Simulation summary

Calculations on a (110)-oriented surface of CrRu$_{5}$Al$_{4}$ (P4/mmm) (4.2 Å thick) with PBEsol (remark: doubtful: the cells may be in different spin or electronic states, so their differences needn't come from the stated change) yield a DOS within ~0.2 eV of E$_{F}$ of 1.237 states/eV per atom.

Calculations on a (001)-oriented surface of TaNb$_{4}$ (I4/m) (9.8 Å thick) with LDA yield a DOS within ~0.2 eV of E$_{F}$ of 0.994 states/eV per atom.

With PBEsol, we obtain for a (10-10) slab of Sr$_{2}$CaAg$_{6}$ (thickness ≈ 7 Å, indexed as {11-20} in the underlying hexagonal cell, Cu substituted for the outermost Ag) (remark: doubtful) a DOS within ~0.2 eV of E$_{F}$ of 0.346 states/eV per atom.

Calculations on the (010) surface of Sc6SiSe3S2 (C2/m) (11.2 Å film) with HSE06 yield a DOS within ~0.2 eV of E$_{F}$ of 0.454 states/eV per atom.